Computed values

Q: What does GGA-PBEsol give for orthorhombic ZrAl4GeS10 in Amm2, No. 38 ((100) in-plane biaxial strain of +1%, no out-of-plane cell relaxation)?
A: The m_h* (harmonic average over directions) is 0.518 m0, the ΔE vs. the undeformed cell is 1.871 meV per atom and the mean in-plane stress σ_∥ (positive = tensile) is 1.585 GPa.

Task: estimate the RPA@r²SCAN result for rhombohedral ZnCaPH in R-3m, No. 166 (remark: doubtful: it includes the strain energy of another functional's geometry).
Answer: enthalpy of formation -0.78 eV/atom